Computed values

LaRhPtIn2 [P4/nmm]; DFT (r2SCAN); L* value 77; CIELAB a* -3; CIE b* 5; metric chroma C*_ab 6
LaY2S3 [P-3m1]; DFT (r2SCAN); imaginary part of the interband dielectric function at 0.5 eV 29; imaginary part of the interband dielectric function at 0.75 eV 7.6; imaginary part of the interband dielectric function at 1 eV 3.5; imaginary part of the interband dielectric function at 1.25 eV 2.2; imaginary part of the interband dielectric function at 1.5 eV 1.8; imaginary part of the interband dielectric function at 2 eV 1.7
Cs4AgI3 [Cmmm]; r2SCAN+rVV10 shifted to the HSE06 gap; theoretical absorption onset relative to the band gap 0.02 eV; direct absorption edge (α = 10 μm⁻¹) 2.73 eV; α_dir(589 nm) 0.00 per μm; ideal PCE at 0.5 μm absorber thickness (direct transitions only) 9.1 %
Cs2NaSb [P63/mmc]; r2SCAN+rVV10; energy above the ground-state hull 0.0 meV/atom; E_coh per atom 1.95 eV/atom; crystallographic density D_x 3.84 g/cm^3; ΔH_f (incl. SOC) -0.576 eV/atom